With DFT (r2SCAN), we obtain for Zr4Ru7Ge6 (Im-3m) a bulk elastic modulus of 202 GPa. With r2SCAN+rVV10, we obtain for Ba3La3YTe8 (R-3m) an optical dielectric constant (real part, 633 nm) of 5.3 and a dielectric loss factor ε″ at 633 nm wavelength of 0.72.